At the r2SCAN+rVV10 level, K3Bi2ScSe6 [#12] shows a bismuth electric field gradient (V_zz) of -1.93 ×10²¹ V/m², an EFG asymmetry (Bi) of 0.02, a modulus of the bismuth nuclear quadrupole coupling e²Qq/h of 19.7 MHz, a highest nuclear quadrupole resonance frequency of bismuth of 3.29 MHz, a scandium electric field gradient (V_zz) of 0.44 ×10²¹ V/m² and an EFG asymmetry (Sc) of 0.33.
At the r2SCAN+U+rVV10 level, CuOsCl6 [#12] shows a copper electric field gradient (V_zz) of -12.2 ×10²¹ V/m², an EFG asymmetry (Cu) of 0.11, a modulus of the copper nuclear quadrupole coupling e²Qq/h of 65.1 MHz and a highest nuclear quadrupole resonance frequency of copper of 32.6 MHz.
According to DFT-r2SCAN, Y2Ag3AuAl4 [#115] has an yttrium electric field gradient (V_zz) of 2.88 ×10²¹ V/m² and an EFG asymmetry (Y) of 0.15.
At the DFT-r2SCAN level, Ca2HfRuO6 [P21/c] shows a calcium electric field gradient (V_zz) of -2.11 ×10²¹ V/m², an EFG asymmetry (Ca) of 0.06, a modulus of the calcium nuclear quadrupole coupling e²Qq/h of 2.08 MHz, a highest nuclear quadrupole resonance frequency of calcium of 0.446 MHz, a hafnium electric field gradient (V_zz) of -4.88 ×10²¹ V/m² and an EFG asymmetry (Hf) of 0.87.
At the DFT-r2SCAN level, HfMoAl6 [#123] shows a hafnium electric field gradient (V_zz) of -10.5 ×10²¹ V/m², an EFG asymmetry (Hf) of 0.00, a modulus of the hafnium nuclear quadrupole coupling e²Qq/h of 853 MHz, a highest nuclear quadrupole resonance frequency of hafnium of 183 MHz, a molybdenum electric field gradient (V_zz) of -14.6 ×10²¹ V/m² and an EFG asymmetry (Mo) of 0.00.
At the DFT-r2SCAN level, Zr10Ga3Sb3 [#189] shows a gallium electric field gradient (V_zz) of 6.10 ×10²¹ V/m², an EFG asymmetry (Ga) of 0.73, a modulus of the gallium nuclear quadrupole coupling e²Qq/h of 25.2 MHz, a highest nuclear quadrupole resonance frequency of gallium of 13.7 MHz, an antimony electric field gradient (V_zz) of 10.0 ×10²¹ V/m² and an EFG asymmetry (Sb) of 0.87.
According to DFT-r2SCAN, Y3MgRhPt2Zn2 [Amm2] has a zinc electric field gradient (V_zz) of 2.81 ×10²¹ V/m², an EFG asymmetry (Zn) of 0.01, a modulus of the zinc nuclear quadrupole coupling e²Qq/h of 8.29 MHz and a highest nuclear quadrupole resonance frequency of zinc of 2.49 MHz.
According to DFT-r2SCAN, TiGe [Pnma] has a titanium electric field gradient (V_zz) of -0.80 ×10²¹ V/m², an EFG asymmetry (Ti) of 0.43, a modulus of the titanium nuclear quadrupole coupling e²Qq/h of 4.79 MHz, a highest nuclear quadrupole resonance frequency of titanium of 1.01 MHz, a germanium electric field gradient (V_zz) of -5.58 ×10²¹ V/m² and an EFG asymmetry (Ge) of 0.94.
According to DFT-r2SCAN, Cs4Zn2PbGe [Amm2] has a germanium electric field gradient (V_zz) of -2.51 ×10²¹ V/m², an EFG asymmetry (Ge) of 0.50, a modulus of the germanium nuclear quadrupole coupling e²Qq/h of 11.9 MHz and a highest nuclear quadrupole resonance frequency of germanium of 1.94 MHz.
At the r2SCAN+rVV10 level, LiTl2PaS4 [#10] shows a lithium electric field gradient (V_zz) of -0.022 ×10²¹ V/m², an EFG asymmetry (Li) of 0.86, a modulus of the lithium nuclear quadrupole coupling e²Qq/h of 0.021 MHz, a highest nuclear quadrupole resonance frequency of lithium of 0.012 MHz, a protactinium electric field gradient (V_zz) of 24.6 ×10²¹ V/m² and an EFG asymmetry (Pa) of 0.70.
At the r2SCAN+rVV10 level, K2CeNp2S6 [C2/m] shows a potassium electric field gradient (V_zz) of -1.42 ×10²¹ V/m², an EFG asymmetry (K) of 0.00, a modulus of the potassium nuclear quadrupole coupling e²Qq/h of 2.07 MHz and a highest nuclear quadrupole resonance frequency of potassium of 1.03 MHz.
At the DFT-r2SCAN level, BaCd2Si3O9 [#2] shows a barium electric field gradient (V_zz) of 13.2 ×10²¹ V/m², an EFG asymmetry (Ba) of 0.78, a modulus of the barium nuclear quadrupole coupling e²Qq/h of 75.1 MHz and a highest nuclear quadrupole resonance frequency of barium of 41.2 MHz.
According to r2SCAN+rVV10, Cs2Ag2PaSe4 [C2/m] has a cesium electric field gradient (V_zz) of -6.46 ×10²¹ V/m², an EFG asymmetry (Cs) of 0.17, a modulus of the cesium nuclear quadrupole coupling e²Qq/h of 0.535 MHz, a highest nuclear quadrupole resonance frequency of cesium of 0.114 MHz, a silver electric field gradient (V_zz) of -1.52 ×10²¹ V/m² and an EFG asymmetry (Ag) of 0.56.
At the DFT-r2SCAN level, SrRh2SnP [#129] shows a phosphorus electric field gradient (V_zz) of -2.93 ×10²¹ V/m² and an EFG asymmetry (P) of 0.00.
According to DFT-r2SCAN, CaRh2B2N [#139] has a boron electric field gradient (V_zz) of -1.25 ×10²¹ V/m², an EFG asymmetry (B) of 0.00, a modulus of the boron nuclear quadrupole coupling e²Qq/h of 1.23 MHz, a highest nuclear quadrupole resonance frequency of boron of 0.613 MHz, a nitrogen electric field gradient (V_zz) of 0.09 ×10²¹ V/m² and an EFG asymmetry (N) of 0.00.
According to DFT-r2SCAN, GdY2Mg3Pd2Ag [Amm2] has a gadolinium electric field gradient (V_zz) of 4.70 ×10²¹ V/m², an EFG asymmetry (Gd) of 0.49, a modulus of the gadolinium nuclear quadrupole coupling e²Qq/h of 144 MHz, a highest nuclear quadrupole resonance frequency of gadolinium of 75.0 MHz, an yttrium electric field gradient (V_zz) of 3.31 ×10²¹ V/m² and an EFG asymmetry (Y) of 0.52.